DFT results

1. Cs2Np2VSe6 (space group C2/m): r2SCAN+rVV10 average Bader volume of Cs 37.9 Å³, average Bader volume of Np 20.4 Å³, average Bader volume of V 12.4 Å³, average Bader volume of Se 35.5 Å³
2. C8H24As6BiN2RbS12 (space group R-3): r2SCAN+rVV10 average Bader volume of Rb 30.4 Å³, average Bader volume of Bi 22.2 Å³, average Bader volume of C 9.4 Å³, average Bader volume of As 19.7 Å³, average Bader volume of N 7.3 Å³, average Bader volume of H 5.9 Å³
3. Ag3InMg2 (space group C2/c, no. 15): r²SCAN average Bader volume of Mg 6.7 Å³, average Bader volume of Ag 25.8 Å³, average Bader volume of In 21.4 Å³
4. Co3Fe2Si (space group Cmmm, no. 65): r²SCAN average Bader volume of Fe 10.4 Å³, average Bader volume of Co 11.4 Å³, average Bader volume of Si 11.9 Å³
5. CuPu3S6 (space group Cmc21, no. 36): r²SCAN average Bader volume of Cu 14.0 Å³, average Bader volume of Pu 19.2 Å³, average Bader volume of S 25.6 Å³
6. Au2OSr6 (space group P21/c, no. 14): r²SCAN average Bader volume of Sr 26.5 Å³, average Bader volume of Au 60.5 Å³, average Bader volume of O 18.9 Å³
7. clinopyroxene CaGe2NiO6: r2SCAN+U average Bader volume of Ca 11.7 Å³, average Bader volume of Ni 8.9 Å³, average Bader volume of Ge 7.8 Å³, average Bader volume of O 13.6 Å³
8. Cl7Nb3Se (space group P3m1, no. 156): r2SCAN+rVV10 average Bader volume of Nb 13.2 Å³, average Bader volume of Se 27.5 Å³, average Bader volume of Cl 26.4 Å³
9. AsB2P (space group P-4m2, no. 115): r²SCAN average Bader volume of B 7.6 Å³, average Bader volume of As 18.0 Å³, average Bader volume of P 17.3 Å³
10. GaRh5Y6 (space group Immm, no. 71): r²SCAN average Bader volume of Y 14.9 Å³, average Bader volume of Rh 26.3 Å³, average Bader volume of Ga 24.2 Å³
11. Co2FeTa (space group P4/mmm, no. 123): r²SCAN average Bader volume of Ta 12.7 Å³, average Bader volume of Fe 11.5 Å³, average Bader volume of Co 12.3 Å³
12. DyHg2 (space group P6/mmm): r²SCAN average Bader volume of Dy 18.2 Å³, average Bader volume of Hg 26.3 Å³
13. MoPt7Rh4 (space group P-1, no. 2): r²SCAN average Bader volume of Mo 12.0 Å³, average Bader volume of Rh 13.7 Å³, average Bader volume of Pt 15.7 Å³
14. AsLaRh (space group P63/mmc, no. 194): r²SCAN average Bader volume of La 21.4 Å³, average Bader volume of Rh 22.2 Å³, average Bader volume of As 22.5 Å³
15. C26H30N4O9 (space group C2, no. 5): r2SCAN+rVV10 average Bader volume of C 9.3 Å³, average Bader volume of H 5.9 Å³, average Bader volume of O 17.2 Å³, average Bader volume of N 9.2 Å³
16. Ba8Ga2Pd (space group C2/m, no. 12): r2SCAN+rVV10 average Bader volume of Ba 47.7 Å³, average Bader volume of Pd 42.5 Å³, average Bader volume of Ga 55.6 Å³